alpha-quartz silica, Mg_Si-Al_Si associate, charge -1, C1 symmetry, local vibrational mode: the only one, an asymmetric O-O-Si stretch, in a phonon gap; r²SCAN (remark: its lab check passed, but had no case like this; may lie within the host's longitudinal optical band); vibrational frequency in the harmonic approximation: 913 1/cm; ¹⁸O-labelled mode wavenumber in the harmonic approximation (label replacing the ¹⁶O of the defect): 883 1/cm
amorphous In-Ga-Zn-O (In:Ga:Zn = 4:1:1), Zn atom (bonded to 4 O at 1.89 to 2.08 Å), defect-free, melt-quenched sample 3; HSE06 on r²SCAN geometries (remark: such values missed their lab check; a learned potential made the glass); zinc-67 quadrupolar coupling C_Q: 34.4 MHz
bare (0001) face of cobalt, reaction Mo(C6H6)2 → C12H11Mo* + H* (by C-H scission), surface cell area 0.84 nm², p = 10 Pa; transition-state theory on r²SCAN+rVV10 (remark: this method missed its lab check on sticking probabilities; a higher saddle may lie on the way; a structure isn't fully relaxed; crowded by its periodic images); log10 of the reactive sticking probability at 250 °C: 0.0
clean Ge(001)-2×1, reaction C2H4(g) → C2H4* (addition to dangling bonds; one C atom bonds to each site) at the two atoms of one dimer (bare Ge and bare Ge), 2.56 nm² cell; transition-state theory on r²SCAN+rVV10 (remark: this method missed its lab check on barriers); log10 of the gas-surface reaction rate in s⁻¹ per free site at a reactant gas pressure of 1 Torr and 300 °C: 4.9; log10 of the gas-surface reaction rate in s⁻¹ per free site at a reactant gas pressure of 1 Torr and 400 °C: 4.4; log10 of the gas-surface reaction rate in s⁻¹ per free site at a reactant gas pressure of 1 Torr and 500 °C: 4.1; common logarithm of the rate constant in s⁻¹ for the adsorbed reactant to cross the barrier at 300 °C: 9.6; common logarithm of the rate constant in s⁻¹ for the adsorbed reactant to cross the barrier at 400 °C: 10.0; common logarithm of the rate constant in s⁻¹ for the adsorbed reactant to cross the barrier at 500 °C: 10.3